DFT results

Within DFT-r2SCAN, a Ga atom (neighbours O at 1.80, 1.82 and 1.90 Å; nearest metal Ga at 2.95 Å; 1.76 Å from the defect) with the most spin in its sphere at an O vacancy (charge +1; the missing O was bonded to 2 Ga and 1 Zn; nearest metals Ga at 1.8 Å, Ga at 1.8 Å, Zn at 2.2 Å, Ga at 3.2 Å and In at 3.4 Å) in low-density a-InGaZnO4 model with ρ = 5.24 g·cm⁻³ (remark: a learned potential made the glass; this form is never the stable one in HSE06) is found to have a s-orbital spin population in the atom's PAW sphere of 0.045 electrons, a p-electron spin moment of the atom within its PAW sphere of 0.065 electrons and a d spin density integrated over the atom's PAW sphere of 0.015 electrons.
A Zn atom (neighbours O at 1.93, 2.07 and 2.17 Å; H at 1.59 Å; nearest metal Ga at 2.72 Å; 1.59 Å from the defect) at an O vacancy holding one H (charge 0; as H on metal; the missing O was bonded to 1 Ga and 2 Zn; nearest metals Ga at 1.7 Å, Zn at 1.8 Å, Zn at 2.2 Å, Zn at 2.6 Å and Ga at 3.2 Å) in non-crystalline In–Ga–Zn oxide with [In]:[Ga]:[Zn] = 1:3:6 was studied in HSE06 on r²SCAN geometries (remark: a learned potential made the glass; this form is never the stable one in HSE06), where its s-orbital spin population in the atom's PAW sphere equals -0.004 electrons, its p-electron spin moment of the atom within its PAW sphere equals 0.020 electrons and its d spin density integrated over the atom's PAW sphere equals 0.026 electrons.
An In atom (neighbours O at 2.05, 2.10, 2.13, 2.16, 2.28 and 2.51 Å; nearest metal Ga at 2.81 Å; 4.12 Å from the defect) at interstitial H (charge 0; as unbonded H; nearest metals Zn at 2.3 Å, Ga at 2.5 Å, Zn at 2.7 Å, Ga at 2.7 Å and In at 2.7 Å) in non-crystalline In–Ga–Zn oxide with [In]:[Ga]:[Zn] = 1:2:1 was studied in HSE06 on r²SCAN geometries (remark: a learned potential made the glass; this form is never the stable one in HSE06), where its s-orbital spin population in the atom's PAW sphere equals 0.005 electrons, its p-electron spin moment of the atom within its PAW sphere equals 0.007 electrons and its d spin density integrated over the atom's PAW sphere equals 0.002 electrons.
Within LAK on r²SCAN geometries, a Ga atom (neighbours O at 1.88, 1.91 and 1.94 Å; nearest metal In at 2.99 Å; 1.81 Å from the defect) with the most spin in its sphere at an O vacancy holding one H (charge 0; as H on metal; the missing O was bonded to 3 In and 1 Ga; nearest metals Ga at 1.8 Å, In at 2.4 Å, In at 2.5 Å, In at 2.6 Å and Ga at 3.4 Å) in non-crystalline In–Ga–Zn oxide with [In]:[Ga]:[Zn] = 2:1:2 (remark: a learned potential made the glass; it may ionize in a larger cell; this form is never the stable one in HSE06) is found to have a s-orbital spin population in the atom's PAW sphere of 0.193 electrons, a p-electron spin moment of the atom within its PAW sphere of 0.133 electrons and a d spin density integrated over the atom's PAW sphere of -0.005 electrons.
Within HSE06 on r²SCAN geometries, an O atom (neighbours Ga at 1.86 Å (which has 4 O), Ga at 1.89 Å (5 O), Ga at 1.89 Å (4 O); H at 2.23 Å; 2.23 Å from the defect) at interstitial H (charge 0; as H on metal; nearest metals Ga at 2.1 Å, Ga at 2.1 Å, Ga at 2.6 Å, Ga at 3.0 Å and Ga at 3.1 Å) in a-In-Ga-O (cation ratio In:Ga = 1:5) (remark: a learned potential made the glass; this form is never the stable one in HSE06) is found to have a s-orbital spin population in the atom's PAW sphere of 0.004 electrons and a p-electron spin moment of the atom within its PAW sphere of 0.061 electrons.
Within HSE06 on r²SCAN geometries, a Ga atom (neighbours O at 1.84, 1.87, 1.90, 2.00 and 2.10 Å; nearest metal Ga at 2.91 Å; 1.99 Å from the defect) at an O vacancy (charge +1; the missing O was bonded to 3 Ga; nearest metals Ga at 1.7 Å, Ga at 2.0 Å, Ga at 2.3 Å, Ga at 3.1 Å and Ga at 3.2 Å) in glassy Ga2O3 (remark: a learned potential made the glass; this form is never the stable one in HSE06) is found to have a s-orbital spin population in the atom's PAW sphere of 0.004 electrons, a p-electron spin moment of the atom within its PAW sphere of 0.009 electrons and a d spin density integrated over the atom's PAW sphere of 0.008 electrons.
An O atom (neighbours Ga at 1.97 Å (which has 5 O), Zn at 1.98 Å (4 O), Zn at 2.10 Å (5 O), In at 2.15 Å (4 O); 3.22 Å from the defect) at an O vacancy holding one H (charge 0; as H on metal; the missing O was bonded to 3 In; nearest metals In at 1.9 Å, In at 2.1 Å, In at 2.5 Å, Zn at 2.6 Å and In at 3.6 Å) in non-crystalline In–Ga–Zn oxide with [In]:[Ga]:[Zn] = 3:1:1 was studied in DFT-r2SCAN (remark: a learned potential made the glass; this form is never the stable one in HSE06), where its s-orbital spin population in the atom's PAW sphere equals 0.004 electrons and its p-electron spin moment of the atom within its PAW sphere equals 0.083 electrons.
An H atom (nearest O at 0.989 and 2.92 Å; its O has Ga at 1.90 Å (which has 5 O), Ga at 1.96 Å (4 O)) at an O vacancy holding two H (charge +1; as one H on metal and a hydroxyl; the missing O was bonded to 3 Ga; nearest metals Ga at 1.8 Å, Ga at 1.9 Å, Ga at 2.3 Å, Zn at 2.8 Å and Ga at 3.0 Å) in a-Ga-Zn-O (cation ratio Ga:Zn = 5:1) was studied in DFT-r2SCAN (remark: a learned potential made the glass; this form is never the stable one in HSE06), where its s-orbital spin population in the atom's PAW sphere equals -0.002 electrons.